Calculated properties

r2SCAN+rVV10 run on hydroxylated α-Al2O3(0001) slab bearing 15.3 bridging OH per square nanometer of surface, band of the rock of CH3 bonded to Si (mixed with the bend of OH bonded to two Al; the highest in wavenumber of 3 such; 3 modes per cell) at the reacting site before the step O-SiMe3* + AlMe3 → O-AlMe2* + SiMe4 (earlier: SiMe3(NMe2) binds at O-H and loses NMe2 as HNMe2), cell area 1.4 nm² (remark: not checked against measurements) finished: surface-normal component of the infrared intensity per cell = 15 km/mol
DFT (PBEsol) run on clean Si(111)(2×2) with adatoms, band of the bend of SiH bonded to two Cl and Si (the lower in wavenumber of 2 such; one mode per cell) at the reacting site after the step SiH2Cl2(g) → SiHCl2* + H* (at an adatom and the nearest rest atom (bare Si and bare Si)), cell area 1.5 nm² (remark: not checked against measurements; the product may have lower forms; rough, from few k-points) finished: IIR per cell (in-plane, x + y) = 0.9 km/mol
rev-vdW-DF2 run on α-cristobalite SiO2(101) with a single-silanol density of 4.9 nm⁻², band of the symmetric Si-H stretch of SiH2 bonded to Cl and O (one mode per cell) at the reacting site after the step O-SiMe3* + SiH2Cl2 → O-SiH2Cl* + SiMe3Cl (earlier: SiMe3(NMe2) binds at O-H and loses NMe2 as HNMe2), cell area 1.6 nm² (remark: not checked against measurements; the product may have lower forms) finished: surface-normal component of the infrared intensity per cell = 18 km/mol
r2SCAN+rVV10 run on bare GaAs(110), band of the rock of CH3 bonded to N (mixed with the umbrella of CH3 bonded to Si; the higher in wavenumber of 2 such; one mode per cell) at the reacting site after the step SiMe3(NMe2) → SiMe3* + NMe2*, 1.4 nm² cell (remark: not checked against measurements; the product may have lower forms) finished: surface-normal component of the infrared intensity per cell = 5.5 km/mol
r2SCAN+rVV10 run on clean Si0.5Ge0.5(001)(2×1), band of the rock of BH2 bonded to Si (one mode per cell) at the reacting site after the step BH3(g) → BH2* + H* (at the two atoms of one dimer (bare Si and bare Si)), cell area 2.5 nm² (remark: not checked against measurements; the product may have lower forms) finished: surface-normal component of the infrared intensity per cell = 0.0 km/mol
rev-vdW-DF2 run on bare Ir(111), band of the C-H stretch of CH3 bonded to O (the highest in wavenumber of 3 such; one mode per cell) at the reacting site before the step OMe* + H* → MeOH (earlier: MeOH dissociates at a bond to H), 1.0 nm² cell (remark: not checked against measurements) finished: surface-normal component of the infrared intensity per cell = 16 km/mol
rev-vdW-DF2 run on β-Si3N4(0001) with 6.0 NH2 and 6.0 NH per nm², band of the antisymmetric deformation of CH3 bonded to C (mixed with the antisymmetric deformation of CH3 bonded to N; 12 modes per cell) at the reacting site after the step N-H* + Mo(NtBu)2(NMe2)2 → N-Mo(NtBu)2(NMe2)* + HNMe2, 1.5 nm² cell (remark: not checked against measurements; the product may have lower forms) finished: surface-normal component of the infrared intensity per cell = 7.2 km/mol
rev-vdW-DF2 run on clean (110) surface of molybdenum, band of the symmetric C-H stretch of CH3 bonded to Al (one mode per cell) at the reacting site after the step AlMe3 → AlMe2* + Me*, cell area 1.1 nm² (remark: not checked against measurements; the product may have lower forms) finished: surface-normal component of the infrared intensity per cell = 8.5 km/mol
DFT (PBEsol) run on amorphous Si2N2O at surface coverages of 1.7 nm⁻² for NH2, 3.4 nm⁻² for OH and 3.4 nm⁻² for NH, band of the Si-N stretch of NH2 bonded to Si (2 modes per cell), cell area 1.2 nm² (remark: not checked against measurements; one small patch, and a learned potential made the glass) finished: surface-normal component of the infrared intensity per cell = 52 km/mol
DFT (PBEsol) run on hydroxylated (0001) surface of hexagonal La2O3 with 10.0 OH groups per square nanometer, band of the O-H stretch of OH bonded to three La (the higher in wavenumber of 2 such; 3 modes per cell) at the reacting site before the step O-H* + MoO2Cl2 → O-MoO2Cl* + HCl, cell area 1.2 nm² (remark: not checked against measurements; one of several forms of this termination; rough, from few k-points) finished: IIR per cell (in-plane, x + y) = 0.3 km/mol
rev-vdW-DF2 run on clean (111) surface of copper, band of the antisymmetric C-H stretch of CH3 bonded to Si (6 modes per cell) at the reacting site after the step SiMe3(NMe2) → SiMe3* + NMe2*, cell area 0.9 nm² (remark: not checked against measurements; the product may have lower forms) finished: surface-normal component of the infrared intensity per cell = 15 km/mol
DFT (PBEsol) run on amorphous InGaZnO4 slab bearing 6.9 OH per square nanometer of surface, band of the antisymmetric W-F stretch of F bonded to W (mixed with the W-O stretch of OH bonded to Ga and W; the lower in wavenumber of 2 such; one mode per cell) at the reacting site after the step O-WF5* + H2O → O-WF4(OH)* + HF (earlier: WF6 binds at O-H and loses F as HF), cell area 1.2 nm² (remark: not checked against measurements; one small patch, and a learned potential made the glass; the product may have lower forms) finished: surface-normal component of the infrared intensity per cell = 2.0 km/mol